- Ta$_{2}$PdSe$_{6}$ (C2/m, No. 12): r²SCAN+rVV10 barrier height for layer gliding 5.03 meV Å⁻², barrier height for layer gliding (at the higher-barrier gap where there are two) 5.03 meV Å⁻²
- SrPbSe$_{2}$ (P4/mmm, No. 123): HSE06 with spin-orbit coupling difference between the direct and fundamental band gaps (HSE06+SOC) 0.00 eV, E$_{g}$(HSE06) − E$_{g}$(HSE06+SOC) 0.78 eV
- NbFeAl (Amm2): r2SCAN meta-GGA net magnetic moment μ 0.3 μ_B/atom
- ScZr2Bi (I-4): r2SCAN meta-GGA compression modulus 82 GPa
- Ba$_{2}$Cu$_{2}$S$_{3}$ (C2/m, No. 12): r2SCAN meta-GGA cell volume per atom 26 Å3/atom
- AlGeTe (R-3m, No. 166), (0001) slab: the study of adsorption in HSE06 (starting from r²SCAN+rVV10's structures) energy of adsorption of CO from the Heyd–Scuseria–Ernzerhof (HSE06) functional 0.01 eV
- LaPd2GaSi (P4/nmm), (201) surface: r2SCAN meta-GGA work function φ 3.6 eV
- YNb$_{15}$B$_{16}$ (Cmm2, No. 35): r2SCAN meta-GGA compression modulus 256 GPa